Compound & Space group & Case & Functional & Initial uniaxial-strain modulus [GPa] \\
\hline
PtAl$_2$ & Fm$\bar{3}$m, No. 225 & CaF2-type lattice, uniaxial strain perpendicular to (110), no lateral (Poisson) relaxation & r2SCAN & 205 \\
TaAl$_3$ & I4/mmm, No. 139 & D0₂₂ structure, uniaxial strain normal to (100), lateral dimensions fixed & r2SCAN & 271 \\